With PBE, we obtain for WFe2B2 in Pmc21 a crystal density of 10.95 g/cm³, an E_hull (compound itself excluded from the hull) of 53 meV atom⁻¹, an E_coh per atom of 6.48 eV/atom and a DOS at EF of 0.69 per eV per atom.

Calculations on LaCo2Ga2 in I4/mmm with r²SCAN yield a volume per atom of 17.8 A^3/atom.